Within r²SCAN+rVV10 shifted to the HSE06 gap, K8As2Te in Immm, orthorhombic is found to have an a-axis refractive index at 589 nm of 2.61, a refractive index n_b at 589 nm of 2.57 and an index of refraction along c at a wavelength of 589 nm of 2.86.
Hf2TiPd4Sb4 in I-42m, tetragonal was studied in r²SCAN shifted to the HSE06 gap, where its n(E ⊥ c) at 589 nm equals 4.94 and its index of refraction along c at a wavelength of 589 nm equals 5.79.
Cs3LiCe2Se6 in C2/m, monoclinic was studied in r²SCAN+rVV10 shifted to the HSE06 gap, where its refractive index at 589 nm normal to the ab plane equals 2.60, its a-axis refractive index at 589 nm equals 3.15 and its refractive index n_b at 589 nm equals 3.18.
Within r²SCAN shifted to the HSE06 gap, Hf2RuPdBi2 in I-42d is found to have a n(E ⊥ c) at 589 nm of 5.12 and an index of refraction along c at a wavelength of 589 nm of 5.29.
Within r²SCAN shifted to the HSE06 gap, SrZrTeO6 in P-31c is found to have a n(E ⊥ c) at 589 nm of 1.89 and an index of refraction along c at a wavelength of 589 nm of 1.78.
Within r²SCAN+U shifted to the HSE06 gap, Fr2MoOF5 in I4mm, tetragonal is found to have a n(E ⊥ c) at 589 nm of 1.58 and an index of refraction along c at a wavelength of 589 nm of 1.72.
SrCe2Se2F4 in I4/mmm was studied in r²SCAN shifted to the HSE06 gap, where its n(E ⊥ c) at 589 nm equals 2.41 and its index of refraction along c at a wavelength of 589 nm equals 2.08.
Within r²SCAN+rVV10 shifted to the HSE06 gap, NaLi3Pa2Te6 in C2/m is found to have a n(589 nm) at 9° from c of 2.85, a n (λ = 589 nm, E at 26° to a) of 3.01 and a n (λ = 589 nm, E at 16° to b) of 3.03.
Ba5NbN5 in Pbcm was studied in r²SCAN shifted to the HSE06 gap, where its a-axis refractive index at 589 nm equals 2.76, its refractive index n_b at 589 nm equals 2.78 and its index of refraction along c at a wavelength of 589 nm equals 2.74.
Within r²SCAN+rVV10 shifted to the HSE06 gap, KUI6 in C2/m is found to have a n (λ = 589 nm, E at 20° to a) of 2.29, a n(589 nm) at 36° from c of 2.48 and a refractive index n_b at 589 nm of 2.71.
BaSrMnO4 in I4mm was studied in r²SCAN+U shifted to the HSE06 gap, where its n(E ⊥ c) at 589 nm equals 2.63 and its index of refraction along c at a wavelength of 589 nm equals 2.38.
Within r²SCAN shifted to the HSE06 gap, scheelite-type LiEuF4 is found to have a n(E ⊥ c) at 589 nm of 1.47 and an index of refraction along c at a wavelength of 589 nm of 1.49.